DFT results

Within PBEsol ΔSCF on r2SCAN+rVV10 geometries, a surface Al atom (bonded to 3 O, and to Cl of the adsorbate; 0.2 Å below the adsorbate-free surface's top heavy atom) beside intact adsorbed SiMe3Cl on bare non-crystalline Al₂O₃ (coverage 0.90 per nm²) (remark: its lab check passed, but had no case like this; one small patch, and a learned potential made the glass; at best metastable, as a reacted form is lower) is found to have an Al 2p3/2 CLS relative to the substrate component of -0.35 eV.